{"formula": "Ni5Pt6Mo", "case": "(001) film, approximately 11 Å in thickness, {110}-oriented in the parent tetragonal frame, iron in place of the outermost nickel", "xc": "DFT (PBEsol)", "⟨d_NN⟩ [Å]": 2.604, "thickness between the outermost atoms [Å]": 9.503, "d_NN between a substituted site and the rest of the film [Å]": 2.588}
{"formula": "ZrIrGa5", "sg": "P4/mmm", "case": "neutral Ir-on-Ga antisite (11-fold site), 28-atom cell", "xc": "mBEEF", "density of electronic states g(E) within roughly 0.4 eV on either side of the Fermi level [states/eV per atom]": 0.331}
{"formula": "Cd3Hg5Te8", "sg": "Cm", "xc": "DFT (r2SCAN)", "cell parameter a [Å]": 30.41, "b-axis lattice constant [Å]": 4.654, "c-axis length [Å]": 8.038}
{"formula": "B2NAs", "sg": "C2", "case": "sheet, 2-layer stack", "xc": "DFT (LDA)", "E_vac − E_VBM [eV]": 5.49}
{"formula": "Ba2Sr2Se3Te", "sg": "Pmmm", "xc": "MACE-MPA-0 (machine-learned potential)", "bulk modulus B [GPa]": 39}
{"formula": "PtZr4Si", "sg": "P4/mcc", "case": "(1 0 1) surface plane, slab thickness = 4.2 Å", "xc": "DFT (r2SCAN)", "work function [eV]": 3.70}
{"formula": "AlTi4SiC2", "sg": "P-6m2", "case": "Hf_Ti (site 1 of 2), sublattice concentration 1/16", "xc": "DFT (r2SCAN)", "cell parameter a [Å]": 3.070, "c-axis length [Å]": 13.27, "mean distance between the dopant and its 3 nearest neighbours [Å]": 2.223, "relative change in volume per atom [%]": 1.348}
{"formula": "ordered ScTiCu4In1.5Ga0.5", "sg": "I4/mmm", "xc": "PET-OMat-S (machine-learned potential)", "transverse elastic wave velocity in the polycrystal [km s⁻¹]": 1.658, "Debye temperature (elastic) [K]": 220.6}
{"formula": "AuAgIn", "sg": "I4mm", "case": "(110) surface, 7.6 Å film", "xc": "DFT (r2SCAN)", "surface energy γ [J m-2]": 0.52}
{"formula": "CoMnGe", "sg": "Pnma", "case": "(0 1 0) surface plane, slab thickness = 5.6 Å", "xc": "hybrid DFT (HSE06)", "work function [eV]": 4.44}
{"formula": "SrZn2InGa", "sg": "Imm2", "xc": "MACE-MPA-0 (machine-learned potential)", "G_VRH [GPa]": 25.68, "Hill Young's modulus E_H [GPa]": 64.58, "ν (Hill average)": 0.258, "polycrystalline longitudinal sound velocity [km s⁻¹]": 3.656, "transverse elastic wave velocity in the polycrystal [km s⁻¹]": 2.090, "Debye temperature (elastic) [K]": 243.9}
{"formula": "HfZr3S8", "sg": "P2/m", "case": "sheet, 1 layer", "xc": "HSE03", "remark": "doubtful", "m_e* [m₀]": 0.51}
{"formula": "PdPt7", "sg": "Fm-3m", "case": "Al_Pt (next to 12 Pt), sublattice concentration 1/28", "xc": "DFT (r2SCAN)", "energy of substitution [eV]": -3.00}
{"formula": "InYBa2Se5", "sg": "P2_1", "case": "As_Se (next to 1 Y), sublattice concentration 1/20", "xc": "DFT (r2SCAN)", "remark": "doubtful: the cells may differ in a second way, such as a distortion that only some of them made, so their differences needn't come from the stated change", "average nearest-neighbor distance at the doped site [Å]": 2.716}
{"formula": "GaAl3P3As", "sg": "P3m1", "case": "(11-20) surface, 7.8 Å film", "xc": "HISS", "E_vac − E_VBM [eV]": 6.44}
{"formula": "mcbirneyite (V2Cu3O8)", "case": "Si_V, sublattice concentration 1/4", "xc": "DFT (r2SCAN)", "remark": "doubtful: two programs disagree under PBEsol", "net magnetic moment of the simulation cell (spin only) [μB]": 5}